First-principles data

formula; functional; remark; result
film of ZrSi2 on Si (110), with Y segregated at the interface; DFT-r2SCAN; -; interfacial energy 0.48 J/m²
In (101) in contact with SrO-terminated SrTiO3 (001); r2SCAN+rVV10; this method failed a lab check: a work of adhesion's change between two substrates; "interfacial cleavage energy 0.65 J/m²; work of adhesion Wad (at most 2γ_metal) 0.65 J/m²; Young contact angle θY 75 °"
amorphous SiO2/largely crystalline HfO2 with a mixed oxide layer of 75% Mo and 25% Ta; r2SCAN with HSE06's opening; a learned potential made the glass; calculated slab band gap 3.098 eV
2D heterostructure MoxW1−xTe2 (x = 0.25)/WSeS; r2SCAN+rVV10 with HSE06 band edges; -; conduction band offset (Mo0.25W0.75Te2 relative to WSeS) 0.338 eV
CoSi2 on Si(001), with segregated Sb; DFT-r2SCAN; -; interfacial energy 1.28 J/m²
SiGe (110)/ZnAl2O4 (110) heterointerface; r2SCAN+rVV10 with HSE06 band edges; -; "valence band offset (SiGe relative to ZnAl2O4) 3.97 eV; conduction band offset (SiGe relative to ZnAl2O4) -1.06 eV"
AlInP2 (100) [zincblende (110)]/TiPtGe (110) heterointerface; r2SCAN+rVV10 with HSE06 band edges; -; "valence band offset (AlInP2 relative to TiPtGe) -1.32 eV; conduction band offset (AlInP2 relative to TiPtGe) -0.64 eV"
Rh (100) on Ta3N5 (110); r2SCAN+rVV10 with HSE06 band edges; this method failed a lab check: a barrier's change between two metals on one substrate; "Schottky barrier to the conduction band 0.72 eV; Schottky barrier to the valence band 1.51 eV"
film of Ni3B on GaP (110); r2SCAN with HSE06 band edges; this method failed its lab check; "Schottky barrier to the conduction band 1.30 eV; Schottky barrier to the valence band 0.93 eV"
Ni (001) in contact with α-silicon nitride-structured Si3N4 (0001); r2SCAN+rVV10; this method failed its lab check; "interfacial cleavage energy 2.81 J/m²; work of adhesion Wad (at most 2γ_metal) 2.81 J/m²; Young contact angle θY 92 °"
LaP (100) on a Te (10-10) substrate; r2SCAN+rVV10; -; "work of separation (WoS) 0.56 J/m²; shortest interatomic distance across the interface 2.44 Å; interfacial dipole -0.88 eV"
film of Er3Si5 on N-terminated diamond (110); DFT-r2SCAN; -; interfacial energy 4.54 J/m²
Cu6Sn5 (001) on a HfMo2 (110) substrate; r2SCAN+rVV10; -; "work of separation (WoS) 3.60 J/m²; shortest interatomic distance across the interface 2.56 Å; work function difference (Cu6Sn5 minus HfMo2) 0.38 eV"
Pd2Si (11-21) on AlN (11-20); r2SCAN+rVV10 with HSE06 band edges; this method failed a lab check: a barrier's change between two metals on one substrate; "Schottky barrier to the conduction band 2.94 eV; Schottky barrier to the valence band 2.71 eV"
film of ErAs on Cd2SeTe (001); r2SCAN with HSE06 band edges; "this method failed a lab check: a barrier's change between two contacts on one III–V crystal; this method failed a lab check: a barrier's change between two nitrides or other such compounds on Si or Ge; 4f levels left out"; "Schottky barrier to the conduction band 0.21 eV; Schottky barrier to the valence band 0.89 eV"
tetragonal YSi2 (001) on NbRuSb (100); r2SCAN+rVV10 with HSE06 band edges; this method failed a lab check: a barrier's change between two metals on one substrate; "Schottky barrier to the conduction band 0.19 eV; Schottky barrier to the valence band 0.80 eV"